We ran optB88-vdW on SiGeCO2 (C222_1, #20) (remark: doubtful: it includes the strain energy of another functional's geometry) and found that its energy of mixing from Ge2CO2 and Si2CO2 in the I-4m2 structure is -12.88 meV/atom.